First-principles data

Task: estimate the an optimally tuned hybrid with spin-orbit coupling result for Ir8 Li3 Si8 Ta5 Ti3 (Pmm2, #25).
Answer: computed bandgap 1.07 eV

Task: estimate the r²SCAN result for Pa4HfV4Si3O28 (R3).
Answer: total magnetic moment per atom 0.00 μB per atom

Task: estimate the HSE06 result for strontium nitride fluoride (R-3m, #166).
Answer: formation energy per atom -1.88 eV per atom

Task: estimate the r²SCAN result for TaRe4N3 (P-6m2).
Answer: mass density 17.82 g/cc, decomposition energy ΔEd (compound minus competing phases) 137 meV atom⁻¹, cohesive energy (E_coh) 6.92 eV per atom and total density of states (TDOS) at EF 0.28 per eV per atom

Q: What does r²SCAN give for Ni3Pt8Cu (P-3m1)?
A: The incompressibility is 233 GPa.

Q: What does r²SCAN give for the Ga2 Si1 Ta1 (112) surface (I4/mmm, #139)?
A: The E_surf is 0.29 J m-2.

Task: estimate the r²SCANh result for Cl1 N47 W24 (C2, #5).
Answer: total magnetic moment per atom 0.00 μB per atom

Task: estimate the r²SCAN result for the As2 Hf1 O12 Sc2 Si1 (100) surface (Imma, #74).
Answer: E_surf 0.85 J m-2